Calculated properties

Calculations on MgZn3S4 (Pm-3m) with DFT (PBE) yield an energy of formation of -0.82 eV per atom. Calculations on W3Re (P4/mmm) with r2SCAN meta-GGA yield an energy of formation of 0.03 eV per atom. With r2SCAN meta-GGA, we obtain for CoPt2PdSi4 (Pm) an energy of formation of -0.60 eV per atom. Calculations on CoZnTe₂ (P4̄m2) with MACE-MPA-0 (machine-learned potential) yield an energy of formation of -0.12 eV per atom. Calculations on PdIn₃ (P6₃/mmc) with SevenNet-0 (machine-learned potential) (remark: doubtful: it relaxed to a cell whose proportions differ from the given one's by over 8%) yield an energy of formation of -0.19 eV per atom. Calculations on W3Ni (Pm-3m) with DFT (PBE) (remark: doubtful: it includes the strain energy of another functional's geometry) yield an energy of formation of 0.19 eV per atom. With DFT (PBE), we obtain for Eu₂HgBi (Fm3̄m) an energy of formation of -0.73 eV per atom. Calculations on ordered Ta₀.₅Nb₀.₅N (P3m1) with DFT-LDA yield an energy of formation of -1.10 eV per atom. With r2SCAN meta-GGA, we obtain for bismuth scandate (R3m) (remark: doubtful: it includes the strain energy of another functional's geometry) an energy of formation of -2.53 eV per atom. Calculations on Ti₂Pt₂GeSi (Pmn2₁) with revTPSS (remark: doubtful: it includes the strain energy of another functional's geometry) yield an energy of formation of -0.97 eV per atom. With rev-vdW-DF2, we obtain for Ti2MoS2Se4 (P3m1) an energy of formation of -1.01 eV per atom. With optB88-vdW, we obtain for MoReSe₄ (P2₁/m) an energy of formation of -0.41 eV per atom. Calculations on Pb₂ZrNbO₆ (P4/mmm) with DFT (PBE) yield an energy of formation of -2.22 eV per atom. Calculations on VSn₂S₆ (P3̄m1) with r²SCAN+D3(BJ) (remark: doubtful: it includes the strain energy of another functional's geometry) yield an energy of formation of -0.70 eV per atom. With r2SCAN meta-GGA, we obtain for Mg3CdGe4O8 (Pm) (remark: doubtful: it includes the strain energy of another functional's geometry) an energy of formation of -1.70 eV per atom. With r2SCAN meta-GGA, we obtain for ZnCd5Te6 (P31m) an energy of formation of -0.56 eV per atom. With DFT (PBEsol), we obtain for HfTiNb₂N₄ (Pmm2) an energy of formation of -1.61 eV per atom. With DFT (PBEsol), we obtain for YSc₂AlN₄ (I4/mmm) an energy of formation of -1.66 eV per atom. With PET-OMat-S (machine-learned potential), we obtain for TiMoAl₂ (P4/mmm) an energy of formation of -0.22 eV per atom. With DFT (PBEsol), we obtain for HfTaC₂ (R3̄m) an energy of formation of -0.89 eV per atom. With DFT-LDA, we obtain for InGa₃Al₂As₆ (P3m1) an energy of formation of -0.35 eV per atom. Calculations on Co₅Ag₂Cu (P3m1) with DFT (PBEsol) yield an energy of formation of 0.26 eV per atom. With optB88-vdW, we obtain for Ge2Sb4Se3Te5 (R3m) an energy of formation of -0.04 eV per atom. Calculations on Na₃Cu₃P₂ (Pmmm) with MACE-MPA-0 (machine-learned potential) yield an energy of formation of 0.13 eV per atom.